Calculated properties

Mg₂Hg₂SSe₃ (#156) was studied in GGA-PBEsol, where its Voigt–Reuss–Hill shear modulus equals 14.32 GPa, its VRH Young's modulus equals 39.28 GPa, its elastic modulus C11 equals 72.09 GPa, its elastic modulus C12 equals 45.23 GPa, its elastic modulus C13 equals 36.82 GPa and its elastic modulus C33 equals 77.78 GPa.

Within GGA-PBEsol, MnSbO₂I (#11) (remark: not the ground state) is found to have a Voigt–Reuss–Hill shear modulus of 16.86 GPa, a VRH Young's modulus of 44.46 GPa, a largest local spin magnetic moment μ_spin of 4.113 μB, a VRH Poisson's ratio of 0.319, a longitudinal sound velocity vl (polycrystalline) of 3.405 km s⁻¹ and a polycrystalline shear wave velocity of 1.757 km s⁻¹.

Within PET-OMat-S (machine-learned potential), NiCuIn4 (P4/mmm) is found to have a Voigt–Reuss–Hill shear modulus of 28.17 GPa, a VRH Young's modulus of 73.28 GPa, an elastic modulus C11 of 99.12 GPa, an elastic modulus C12 of 45.94 GPa, an elastic modulus C13 of 40.54 GPa and an elastic modulus C33 of 99.07 GPa.

Cd5ZnTe4Se2 (Cm) was studied in PET-OMat-S (machine-learned potential), where its Voigt–Reuss–Hill shear modulus equals 14.64 GPa, its VRH Young's modulus equals 38.93 GPa, its frequency of the highest optical mode at Γ in the computed cell equals 179.0 cm⁻¹, its VRH Poisson's ratio equals 0.329, its longitudinal sound velocity vl (polycrystalline) equals 3.251 km s⁻¹ and its polycrystalline shear wave velocity equals 1.640 km s⁻¹.

Nb₆Pt₃Cu₂Ni (#12) was studied in PET-OMat-S (machine-learned potential), where its Voigt–Reuss–Hill shear modulus equals 77.66 GPa, its VRH Young's modulus equals 204.7 GPa, its frequency of the highest optical mode at Γ in the computed cell equals 251.5 cm⁻¹, its mixing enthalpy with respect to P4/mmm Nb₂PtNi and P4/mmm Nb₂PtCu equals -0.387 meV/atom, its VRH Poisson's ratio equals 0.318 and its longitudinal sound velocity vl (polycrystalline) equals 4.989 km s⁻¹.

Within PET-OMAD-S (machine-learned potential), Cs₂Rb₂BeAsP (#160) is found to have a Voigt–Reuss–Hill shear modulus of 5.31 GPa, a VRH Young's modulus of 14.31 GPa, a frequency of the highest optical mode at Γ in the computed cell of 812.6 cm⁻¹, a VRH Poisson's ratio of 0.348, a longitudinal sound velocity vl (polycrystalline) of 2.578 km s⁻¹ and a polycrystalline shear wave velocity of 1.245 km s⁻¹.

W₂Nb₂Si₃Ge (#6) was studied in PET-OMAD-S (machine-learned potential), where its Voigt–Reuss–Hill shear modulus equals 51.59 GPa, its VRH Young's modulus equals 141.1 GPa, its VRH Poisson's ratio equals 0.367, its longitudinal sound velocity vl (polycrystalline) equals 5.093 km s⁻¹, its polycrystalline shear wave velocity equals 2.331 km s⁻¹ and its Debye temperature from elastic constants equals 313.5 K.

Within PET-MAD-S 1.6+D3(BJ) (machine-learned potential), As₃PTe₆ (#8) is found to have a Voigt–Reuss–Hill shear modulus of 17.10 GPa, a VRH Young's modulus of 40.67 GPa, a frequency of the highest optical mode at Γ in the computed cell of 285.2 cm⁻¹, a mixing enthalpy with respect to C2/m As₂Te₃ and C2/m P₂Te₃ of 2.626 meV/atom and a VRH Poisson's ratio of 0.189.

Within HSE, HfTiGe₂Te₂ (#99) is found to have a Voigt–Reuss–Hill shear modulus of 70.56 GPa, a VRH Young's modulus of 171.9 GPa, an elastic modulus C11 of 184.5 GPa, an elastic modulus C12 of 70.72 GPa, an elastic modulus C13 of 58.13 GPa and an elastic modulus C33 of 172.6 GPa.

Hf2Ti2CN3 (Pmm2) was studied in PET-OMat-S (machine-learned potential), where its Voigt–Reuss–Hill shear modulus equals 155.6 GPa, its VRH Young's modulus equals 387.6 GPa, its VRH Poisson's ratio equals 0.246, its longitudinal sound velocity vl (polycrystalline) equals 6.922 km s⁻¹, its polycrystalline shear wave velocity equals 4.019 km s⁻¹ and its Debye temperature from elastic constants equals 598.5 K.

Hg2Ge2P3As (C2) was studied in r²SCAN, where its Voigt–Reuss–Hill shear modulus equals 37.75 GPa, its VRH Young's modulus equals 96.05 GPa, its VRH Poisson's ratio equals 0.272, its longitudinal sound velocity vl (polycrystalline) equals 4.334 km s⁻¹, its polycrystalline shear wave velocity equals 2.424 km s⁻¹ and its Debye temperature from elastic constants equals 282.2 K.

Within SevenNet-l3i5 (machine-learned potential), Nb₃MoW₂Ru₃Ni₃ (#2) (remark: doubtful: it relaxed to a cell whose proportions differ from the given one's by over 8%) is found to have a Voigt–Reuss–Hill shear modulus of 32.08 GPa, a VRH Young's modulus of 91.65 GPa, a frequency of the highest optical mode at Γ in the computed cell of 222.0 cm⁻¹, a mixing enthalpy with respect to Pmmm NbMoRuNi and Pmmm NbWRuNi of -14.17 meV/atom, a VRH Poisson's ratio of 0.428 and a longitudinal sound velocity vl (polycrystalline) of 4.739 km s⁻¹.